First-principles data

At the PBE+D3(BJ) level, Re3S4Cl (P-1) (+1.5% biaxial strain in the (001) plane) shows a mean electron mass of 1.23 electron masses. At the PBE level, delafossite CuAlO2 (R-3m) shows a mean electron mass of 0.61 electron masses.